PBEsol gives Ir3 Sc2 Zn1 (10-10) in P-3m1, trigonal (11.5 Å thick film) a specific surface energy of 2.26 J m-2.

r2SCAN predicts that Hf substituting for W (6-fold site) in Zr3W3Al2C4 in P-3m1 (1 in 12) has an average DOS within approximately ±0.4 eV of the Fermi level of 0.334 states/eV per atom.

optB86b-vdW predicts that Hf6 Sn2 Zn1 (10-10) in P-62m, hexagonal (19.8 Å thick film) has an average DOS within approximately ±0.2 eV of the Fermi level of 0.977 states/eV per atom.

PBEsol predicts that a H_i[0] center in Mo15 Ta1 in Pm-3m, cubic (Ta-rich environment, 32 atoms per supercell) has a formation energy E_f of 0.46 eV.

r2SCAN gives an Al_Co center in C1 Co2 Fe1 Sc1 in P4/mmm, tetragonal (1 of 12 replaced) (remark: doubtful) a substitutional energy of 0.35 eV.

TASK predicts that Ba1 Cd1 S2 (001) in Pnma, orthorhombic (20.7 Å thick film) has an ionization potential of 6.07 eV.

PET-OMat-S (machine-learned potential) predicts that In1 Rh2 Ta2 in I4/mmm, tetragonal has a bulk modulus B of 152 GPa.

PBEsol predicts that Al6 Co1 Ge2 in P-62m, hexagonal has a formation energy from the elements of -0.19 eV per atom.

LDA predicts that a Mn_Sn center (site 2 of 2) in S2 Sn1 in R-3m, rhombohedral (1 of 12 replaced) has a cell spin magnetic moment of 3 μ_B and a largest local magnetic moment (spin contribution) of 2.962 μ_B.

LDA predicts that Al3 As2 P1 (110) in Cmc2_1, orthorhombic (11.9 Å thick film) has an ionization potential of 5.69 eV.

r2SCAN predicts that N substituting for C (next to 3 Hf and 3 Ti) in HfTi3C2Se2 in P3m1 (1 in 8) has a length of lattice vector a of 3.314 Å, a cell length c of 11.80 Å, an average distance from the dopant site to its 6 nearest neighbors of 2.230 Å and a relative change in volume per atom of -0.303 %.

PBEsol gives a Va_Ti[0] center (site 3 of 4) in Hf1 N6 Ti4 Zr1 in P3m1, trigonal (48-atom supercell, referenced to the pure elements) a formation energy E_f of 3.70 eV.

PET-MAD-S 1.6 (machine-learned potential) predicts that BeZn4S5 in R3m has a shear modulus (VRH average) of 37.77 GPa, an E_VRH of 97.62 GPa, a C11 of 134.7 GPa, a C12 of 52.84 GPa, a C13 of 43.81 GPa and a C33 of 155.4 GPa.

HSE06 gives a Va_Au[0] center (4-fold site) in Au1 Se1 Te1 in P2/c, monoclinic (24-atom supercell) an average DOS within approximately ±0.4 eV of the Fermi level of 0.323 states/eV per atom.

LDA gives an Au_i[0] center in Au9 Cu1 In2 in P4/mmm, tetragonal (24-atom supercell) an average DOS within approximately ±0.4 eV of the Fermi level of 0.303 states/eV per atom.

HSE06 gives Ba4Mg4Bi2SbAsH4 in Pm a calculated electronic band gap of 1.47 eV.

HISS predicts that Al5 Co2 Ni2 Ru1 in Cm, monoclinic has a magnetization M of 0.24 μB per atom.

r2SCAN predicts that a neutral B interstitial in Ta2CrPd9 in P4/mmm (24-atom cell, from the pure elements) has a formation energy E_f of 1.38 eV.

PBEsol predicts that B1 In2 P3 in I-4m2, tetragonal has a Debye temperature (elastic) of 364.2 K.

GAM gives Ge2Si7C in Imm2 a shear modulus (VRH average) of 72.32 GPa, an E_VRH of 173.0 GPa, a VRH Poisson's ratio of 0.196 and an empirical Vickers hardness estimate of 10.92 GPa.

PBEsol+D3(BJ) predicts that Ag1 Au1 B2 O4 in C2, monoclinic has a harmonic average of the effective mass of holes over crystal directions of 1.763 m_0.

PBEsol gives Ag2 In1 Mg1 (110) in Fm-3m, cubic (9.4 Å thick film) an average DOS within approximately ±0.2 eV of the Fermi level of 0.289 states/eV per atom.

rev-vdW-DF2 predicts that an As_Te center (site 1 of 2) in Te2 Ti1 in P6_3mc, hexagonal (1 of 16 replaced) (remark: doubtful: it includes the strain energy of another functional's geometry) has a substitutional energy of 0.69 eV.

r²SCAN+rVV10 predicts that the (10-10) surface of TiNi3Zn2 in P-3m1 (7.1 Å film) has a WF of 4.10 eV.